{"compound": "Sc-doped wurtzite ZnO with Sc on 8.33% of cation sites and charge-compensating vacancies on 4.17% of cation sites", "system": "fully relaxed, one Zn₄₂Sc₄O₄₈ SQS, uniform switching through the layered hexagonal (P6_3/mmc) structure", "method": "r²SCAN", "spontaneous polarization (half the charge switched along c) [μC/cm²]": 76.0}
{"compound": "polar orthorhombic (Pca21) Hf0.5Zr0.5O2", "system": "(011) film at +3% biaxial strain, one quasi-random Hf16Zr16O64 cell, uniform polarization reversal with the polar and spacer layers swapping roles", "method": "DFT-LDA", "remark": "not checked against measurements", "spontaneous polarization (half the charge switched along c) [μC/cm²]": 49.6}
{"compound": "wurtzite-type Al₀.₆₇Sc₀.₃₃N doped with zinc on 4.17% of the cation sites and oxygen on 4.17% of the anion sites", "system": "fully relaxed, one Al₃₀Sc₁₆Zn₂N₄₆O₂ SQS, uniform switching through the layered hexagonal (P6_3/mmc) structure", "method": "r2SCAN+rVV10", "spontaneous polarization (half the charge switched along c) [μC/cm²]": 105.2, "mean travel of the anions relative to the cations [Å]": 1.015, "effective charge of an anion over its travel [e]": -2.98}